Ni3O8 (R-3) | r2SCAN | mass per unit volume 5.02 g/cm3 | energy of cohesion 3.89 eV atom⁻¹ | D(EF) 0.30 per eV per atom
Sn4Cu9Rb (R-3m) | r2SCAN+rVV10 | mass per unit volume 7.38 g/cm3 | energy relative to the most stable decomposition products 84 meV per atom | energy of cohesion 3.69 eV atom⁻¹ | D(EF) 0.39 per eV per atom
NiN2O6 (R-3) | r2SCAN+U+rVV10 | mass per unit volume 3.16 g/cm3 | energy relative to the most stable decomposition products -138 meV per atom
In4Zn5As4Te5 (Cmc21) | r2SCAN+rVV10 | mass per unit volume 5.65 g/cm3 | energy relative to the most stable decomposition products 9 meV per atom | energy of cohesion 2.88 eV atom⁻¹
Al (Cm) | r2SCAN | mass per unit volume 2.53 g/cm3 | energy relative to the most stable decomposition products 64 meV per atom | energy of cohesion 3.53 eV atom⁻¹ | D(EF) 0.36 per eV per atom; vs measured: Al (Fm-3m): cohesive energy = 3.36 eV per atom (sublimation energy); Al (phase not stated): density = 2.7 g/cm³ (4.2 K, 99.7% purity)
PdSiSe3 (Pnnm) | r2SCAN+rVV10 | mass per unit volume 5.21 g/cm3 | energy relative to the most stable decomposition products 40 meV per atom | energy of cohesion 3.89 eV atom⁻¹
GaSrLiN2 (P21/c) | r2SCAN | mass per unit volume 4.88 g/cm3 | energy relative to the most stable decomposition products 10 meV per atom | energy of cohesion 3.89 eV atom⁻¹; vs measured: GaSrLiN2 (monoclinic): density = 4.914 g/cm³ (173 K, calculated from X-ray cell)
SiAs2Te4 (P42/m) | r2SCAN+rVV10 | mass per unit volume 4.81 g/cm3 | energy relative to the most stable decomposition products 70 meV per atom | energy of cohesion 2.97 eV atom⁻¹